DFT results

* Nb4W2CoPt in R-3m: PBEsol+DMFT computed Eg 0.0 eV